At the DFT (r2SCAN) level, Ti6IrZn (Pm-3) (remark: the magnetic order is undecided) shows a maximum local magnetic moment of 0.45 Bohr magnetons, a saturation magnetization of 0.34 T, a spin polarization ratio at the Fermi energy (absolute value) of 5 % and an energy gain of the FM state over the most stable alternative spin configuration of 0.0 meV per magnetic atom.

According to DFT (r2SCAN), barium orthotellurate (R3̄, rhombohedral) has a heat of formation of -2.48 eV per atom.

At the the study of a defect (r2SCAN, against HSE06's band edges) level, interstitial S in Sr7W4O19 (C2/m) shows a mid-gap defect formation energy in the most favourable chemical-potential limit of 1.02 eV and a ΔE_f of the interstitial (E_F at mid-gap, μ of the pure element) of 0.12 eV.

At the the study of doping limits (r2SCAN+rVV10, against HSE06's band edges) level, InAsSe (Pnma) shows an n-type doping limit below the conduction band minimum of -0.09 eV.

According to DFT (r2SCAN), Fe₇Co₄Ga (113) (P4/mmm, tetragonal) has a surface energy σ of 2.53 J/m2.

According to hybrid DFT (HSE06), PbPtS (P2₁3, cubic) has a computed minimum direct band gap of 0.67 eV.

According to DFT (r2SCAN), CaHf₃N₄ (Cmmm, orthorhombic) has a heat of formation of -1.85 eV per atom.

According to derived from HSE06+D3, and from the study of doping limits (r2SCAN, against HSE06's band edges), Li₂CdSnTe₄ (I4̄, tetragonal) has an energy span from the hole-doping limit to the electron-doping limit of 0.82 eV.